Calculated properties

| Crystal | Space group | Case | Method | Remark | Result |
|---|---|---|---|---|---|
| YTi$_2$Ir$_2$ | I4/mmm, #139 | - | GAM | - | DOS near E$_F$ (about ±0.2 eV) 1.008 states/eV per atom |
| BaRuN$_3$ | C2/m, #12 | - | PBEsol | - | DOS near E$_F$ (about ±0.2 eV) 0.279 states/eV per atom; energy relative to the Pmc21 phase 21.43 meV per atom |
| La$_2$Al$_2$Pb$_3$Ge | P3m1, #156 | +0.8% uniaxial strain along [11-20] | WC | - | DOS near E$_F$ (about ±0.2 eV) 0.539 states/eV per atom |
| Sr$_2$Pt$_4$Ga$_3$Al | P$\bar{4}$m2, #115 | +2% uniaxial strain along [001] | r²SCAN | - | DOS near E$_F$ (about ±0.2 eV) 0.443 states/eV per atom; E(ε) − E(0) 1.313 meV per atom; uniaxial stress σ (positive in tension) 1.402 GPa |
| Ta$_3$Au$_2$ | I4/mmm, #139 | - | AM05 | - | DOS near E$_F$ (about ±0.2 eV) 0.607 states/eV per atom |
| Sr$_2$AgBi | P4/mmm, #123 | started as P4/mmm (form 2) | HSE06 | - | DOS near E$_F$ (about ±0.2 eV) 0.229 states/eV per atom; average electron speed at the Fermi level 6.855 10⁵ m/s |
| Ru$_2$NiAl$_3$ | P4/mmm, #123 | - | r²SCAN | - | DOS near E$_F$ (about ±0.2 eV) 0.527 states/eV per atom |
| Sc$_5$Rh$_4$Cu | P4/mmm, #123 | - | AM05 | - | DOS near E$_F$ (about ±0.2 eV) 0.429 states/eV per atom |
| MgLaAgSi$_2$ | I$\bar{4}$m2, #119 | - | r²SCAN | - | DOS near E$_F$ (about ±0.2 eV) 0.417 states/eV per atom |
| MoPtGa | Cmmm, #65 | - | PBEsol | - | DOS near E$_F$ (about ±0.2 eV) 0.598 states/eV per atom; arithmetic mean of the Voigt and Reuss shear moduli 52.57 GPa; modulus of elasticity (Hill average) 145.7 GPa; Poisson's ratio ν$_H$ in the Hill approximation 0.386; speed of sound (longitudinal, polycrystalline) 4.609 km/s; aggregate shear-wave velocity V$_S$ 1.987 km/s |
| δ-VN | - | at 16 GPa | HSE06 | - | DOS near E$_F$ (about ±0.2 eV) 0.579 states/eV per atom; average electron speed at the Fermi level 6.415 10⁵ m/s |
| trigonal Au1 Pd2 Te6 | P-31m, no. 162 | -1.2% biaxial strain in the (0001) plane | r2SCAN+rVV10 | doubtful | DOS near E$_F$ (about ±0.2 eV) 0.492 states/eV per atom |